| compound | case | theory | remark | result |
|---|---|---|---|---|
| adsorbate-free Cu(110) surface | ordered monolayer of the amine C8H19N (R-NH2 → RNH2*, R = octyl), Γ = 5.58 molecules nm⁻², 1/cell | r2SCAN+rVV10 on rev-vdW-DF2 geometries | not checked against measurements; a thicker slab binds a little more weakly | monolayer formation energy per molecule from the uncoated substrate and the vapor (negative values favorable) -1.45 eV |
| 4H-SiC | Cr interstitial, 4H polytype, charge +1, 1 unpaired electron(s), no free-carrier scattering, 1×10²⁰ defects/cm³, 300 K, RTA | r2SCAN + T-matrix and Boltzmann transport | this method missed its lab check on dopants that give free carriers; the defect's scattering is probably a little low; leaves out scattering by the defect's spin or reorientation | phonon frequency at 50% cumulative lattice thermal conductivity 3.3 THz; phonon mean free path at 50% cumulative thermal conductivity 1000 nm |